DFT results

- CrNi₅ (#65): LDA+SOC net magnetic moment μ 0.15 Bohr magnetons per atom
- SrRuTeO₆ (#149): vdW-DF2 net magnetic moment μ 0.22 Bohr magnetons per atom
- CuV₂O₄ (#227): PBEsol+SOC (remark: not the ground state) net magnetic moment μ 0.40 Bohr magnetons per atom
- L12 Fe₃Ga, under biaxial strain of +1% in the (001) plane: r2SCAN+SOC net magnetic moment μ 1.82 Bohr magnetons per atom
- WNi₃ (#166): AM05 net magnetic moment μ 0.39 Bohr magnetons per atom
- Y2TiInN (P4/mmm), on the lattice of Y2HfInN: r2SCAN+SOC net magnetic moment μ 0.34 Bohr magnetons per atom
- MnIrRhSn (Pmmm), on the lattice of MnCoIrSn: PBEsol+SOC net magnetic moment μ 1.02 Bohr magnetons per atom
- GdVO4 (P4/nbm): optB86b-vdW+U net magnetic moment μ 1.17 Bohr magnetons per atom